{"compound": "monoclinic YHf15Ge16", "space_group": "Cm", "method": "r2SCAN", "total magnetic moment per atom [μB/atom]": 0.00}